Simulation summary

At the LAK ΔSCF on r2SCAN geometries level, an O atom (neighbours Ga at 1.86 Å (which has 4 O), In at 2.03 Å (4 O), Zn at 2.14 Å (4 O); 2.02 Å from the defect) at an O vacancy holding one H (charge +1; as H on metal; the missing O was bonded to 1 In, 2 Ga and 1 Zn; nearest metals Ga at 2.0 Å, Ga at 2.0 Å, Zn at 2.1 Å, In at 2.4 Å and Zn at 3.7 Å) in a-InGaZnO<sub>4</sub> at a low density of 5.24 g/cm³ (remark: not checked against measurements; a learned potential made the glass; the structure isn't a minimum in HSE06; without the cell's charged background, about 0.2 eV higher per unit of positive charge) shows an O 1s core-level binding energy shift relative to the O average in the defect-free film of -0.11 eV.

According to PBEsol ΔSCF on r2SCAN+rVV10 geometries, an O atom (in C2H6AlO3; bonded to H and O; donating an H bond to O) of the adsorbed product of the step O-AlMe2* + O3 → O-AlMe(CH2-OOOH)* (earlier: AlMe3 monomer binds at O-H and loses Me as CH4) on hydroxylated α-cristobalite SiO<sub>2</sub>(101) (single silanols, 4.9 OH/nm²) (adsorbed at a surface density of 0.61 × 10¹⁴ per cm²) (remark: not checked against measurements; the product may have lower forms; less sure, as electrons probably drifted into a level that the hole pulls down) has an O 1s CLS vs. O-bonded O in gas-phase O<sub>3</sub> of -2.89 eV.

According to HSE06 ΔSCF on r2SCAN geometries, an O atom (neighbours Zn at 1.92 Å (which has 4 O), In at 2.16 Å (6 O), In at 2.17 Å (6 O), In at 2.24 Å (5 O)) in amorphous indium gallium zinc oxide with an atomic ratio of In:Ga:Zn = 4:1:1 (defect-free, melt-quenched sample 4) (remark: not checked against measurements; a learned potential made the glass) has an O 1s core-level binding energy shift relative to the O average in the defect-free film of 0.06 eV.

At the HSE06 ΔSCF on r2SCAN geometries level, a N substitutional on O in alpha-Al<sub>2</sub>O<sub>3</sub> (R-3c, No. 167) (charge +3, atom: O with 1 N at 1.49 Å and 3 Al at 1.86 to 2.17 Å, 1.5 Å from the defect) (remark: such values missed their lab check) shows an O 1s core-level shift (CLS) referenced to the ideal bulk crystal of 3.84 eV.

At the PBEsol ΔSCF on HSE06 geometries level, an O atom (bonded to 2 Ga at 1.87 to 1.96 Å and 1 In at 2.24 Å; 2.7 Å from the defect's centre; 2.5 Å into the amorphous InGa3Zn2O8 from the interface) at an O vacancy (charge 0; 2.5 Å into the amorphous InGa3Zn2O8 from the interface) in a stack of amorphous HfO2 on amorphous InGa3Zn2O8 (remark: atoms' shifts narrowly missed their lab check; one small model of the interface) shows an O 1s chemical shift relative to the same atom in the absence of the defect of 0.10 eV, an O 1s binding-energy shift excluding final-state screening, vs. the same atom with no defect of 0.21 eV and a contribution of final-state screening to the oxygen 1s XPS shift compared with the same atom without the defect of -0.11 eV.